First-principles data

YBiO3 (R3c); DFT-r2SCAN; modulus of elasticity in shear 26.9 GPa; modulus of elasticity 68.1 GPa; Poisson's ratio ν 0.27; crystallographic density D_x 7.23 g/cc; incompressibility K 45.5 GPa; universal anisotropy index A^U 1.6
Ba4Zn3Si5 (P-6m2); DFT-r2SCAN; ω_p 3.09 eV; RMS Fermi velocity 5.10 ×10⁵ m/s; product of resistivity and mean free path 28.7 ×10⁻¹⁶ Ω m²; lowest Drude plasma frequency 0.41 eV; max. plasma freq. 3.78 eV; resistivity × MFP along the best axis 19.3 ×10⁻¹⁶ Ω m²
HfTi6Bi (Amm2); DFT-r2SCAN; DOS at the Fermi level (SOC included) 1.03 per eV per atom
Sc4PdAl3 (P4/mmm); DFT-r2SCAN; ω_p 3.25 eV; RMS Fermi velocity 4.57 ×10⁵ m/s; product of resistivity and mean free path 22.0 ×10⁻¹⁶ Ω m²; lowest Drude plasma frequency 2.35 eV; max. plasma freq. 3.62 eV; resistivity × MFP along the best axis 18.2 ×10⁻¹⁶ Ω m²